{"compound": "GaAl₅As₄Sb₂", "space_group": "P3m1, no. 156", "system": "neutral antimony-site vacancy (site 1 of 2), 48 atoms per supercell, pure elements as reference", "method": "DFT-LDA", "remark": "doubtful: it includes the strain energy of another functional's geometry", "defect formation enthalpy ΔH_f [eV]": 2.9}
{"compound": "Nb2W2Mo", "space_group": "Fmm2", "system": "(110) surface, 5.2 Å film", "method": "HSE", "electronic density of states near the Fermi level (within about 0.2 eV) [states/eV per atom]": 0.771}
{"compound": "FeSi-type ruthenium monosilicide", "space_group": "P2₁3, no. 198", "system": "chlorine substituting for silicon, 1 out of 16", "method": "r²SCAN", "cell length a [Å]": 4.733, "average bond length at the dopant site (13 nearest neighbors) [Å]": 2.811, "lattice volume change on a per-atom basis [%]": 1.746}
{"compound": "Tl₂ZnF₄", "space_group": "I4/mmm, no. 139", "system": "(100) face, thickness t = 10.3 Å", "method": "HISS", "remark": "doubtful: it includes the strain energy of another functional's geometry", "surface energy σ [J/m2]": 0.3}
{"compound": "Li₆P₂Te₇Se", "space_group": "Pm, no. 6", "method": "r²SCAN", "remark": "doubtful", "orientationally averaged electronic relative permittivity ε_r,∞": 5.921, "zero-frequency electronic refractive index (directional average)": 2.433}
{"compound": "Hf₄VS₉Te", "space_group": "P3m1, no. 156", "system": "neutral sulfur-site vacancy (site 2 of 9), 45 atoms per supercell, pure elements as reference", "method": "rVV10", "defect formation enthalpy ΔH_f [eV]": 4.1}
{"compound": "Ni₃Fe₂Pt", "space_group": "P1, no. 1", "method": "r²SCAN", "electronic density of states near the Fermi level (within about 0.4 eV) [states/eV per atom]": 0.755, "near-E_F spin polarization [%]": -61.73, "highest spin moment of any atom [μB]": 3.090}
{"compound": "Y₂Cu₃InGa₄", "space_group": "C222, no. 21", "system": "zinc substituting for gallium (site 1 of 3), 1 out of 12", "method": "r²SCAN", "cell length a [Å]": 5.794, "b-axis length [Å]": 5.815, "cell parameter along the c axis [Å]": 10.62, "average bond length at the dopant site (4 nearest neighbors) [Å]": 2.457, "lattice volume change on a per-atom basis [%]": -0.006}
{"compound": "Ag2ZnGeTe4", "space_group": "I-42m", "method": "optPBE-vdW", "electronic density of states near the Fermi level (within about 0.4 eV) [states/eV per atom]": 0.218}
{"compound": "Mo4BSi", "space_group": "P4/mcc", "system": "(101) surface, 9.2 Å film", "method": "GGA-PBEsol", "electron work function [eV]": 4.3}
{"compound": "YSc₅InN₇", "space_group": "Cm, no. 8", "system": "neutral scandium-site vacancy (site 4 of 5), 28 atoms per supercell, pure elements as reference", "method": "HSE", "remark": "doubtful: it includes the strain energy of another functional's geometry", "defect formation enthalpy ΔH_f [eV]": 10.9}
{"compound": "TaAlCo4", "space_group": "F-43m", "method": "HSE", "electronic density of states near the Fermi level (within about 0.4 eV) [states/eV per atom]": 0.569}
{"compound": "Co2BiO6", "space_group": "P-31m", "method": "PET-OMat-S (machine-learned potential)", "arithmetic mean of the Voigt and Reuss shear moduli [GPa]": 72.29, "polycrystalline Young's modulus (Hill) [GPa]": 181.4, "C11 [GPa]": 257.1, "C12 [GPa]": 101.2, "C13 [GPa]": 75.29, "C33 [GPa]": 146.0}
{"compound": "TaW₄", "space_group": "I4/m, no. 87", "system": "(100) face, thickness t = 7.1 Å", "method": "GGA-PBEsol", "surface energy σ [J/m2]": 3.9}
{"compound": "MgRuNi₂C", "space_group": "P4/mmm, no. 123", "system": "cobalt substituting for ruthenium, 1 out of 6", "method": "r²SCAN", "remark": "doubtful: the average over energy may be far from the value at the Fermi level itself, and can even change the other way", "electronic density of states near the Fermi level (within about 0.4 eV) [states/eV per atom]": 0.417}
{"compound": "Sr₂FeNbO₆ (strontium iron niobate)", "space_group": "P2₁/c, no. 14", "system": "(010) face, thickness t = 8.3 Å", "method": "GGA-PBEsol", "remark": "not the ground state", "total magnetic moment per atom [μ_B/atom]": 0.4}